DFT-r2SCAN gives KGaSiS4 (space group I-4) (I-4 configuration, 33% heteroatomic pairs) a volume of 25.8 Å³ per atom. GW (G₀W₀@PBE) gives Cu2InAlO4 (space group P2/m) a calculated band gap of 2.30 eV. PET-OMat-S (machine-learned potential) predicts that Cr3MnO8 (space group Cm) has a volume of 11.5 Å³ per atom. DFT-HSE06 gives Cu2HgSiTe3S (space group Pc) a volume of 26.1 Å³ per atom. SevenNet-l3i5 (machine-learned potential) predicts that AgAu4Sn (space group F-43m) has a volume of 20.5 Å³ per atom. PBE0 gives LuBiO4 (space group P2_1/c) (uniaxially strained by +1% along [001], zero transverse strain) a calculated band gap of 3.09 eV. DFT (LDA) gives TiNbZn4 (space group F-43m) ((001) plane strained biaxially by -4.5%) a density of states within about 0.2 eV of the Fermi level of 0.998 states/eV per atom. DFT-r2SCAN predicts that CrV2NbN4 (space group C2/m) has a calculated band gap of 0.00 eV. TASK predicts that HfOI2 (space group R3m) (under 1.5 GPa pressure) has an onset of strong absorption (10 per μm) of 3.483 eV, a reflectance at 589 nm of 21.10 %, a refractive index at 589 nm of 2.685, an extinction coefficient at 589 nm of 0.180, a refractive index at 193 nm of 2.163 and an extinction coefficient at 193 nm of 1.359. DFT (LDA) gives Be8HfZr3 (space group Fmmm) a density of states within about 0.4 eV of the Fermi level of 0.693 states/eV per atom. DFT-PBEsol gives hcp Ru (space group P63/mmc) a density of states within about 0.2 eV of the Fermi level of 0.767 states/eV per atom and a mean Fermi velocity of 7.054 10⁵ m/s. HSE06+D3 predicts that Bi4As2Se3 (space group P-3m1) has a calculated band gap of 0.75 eV.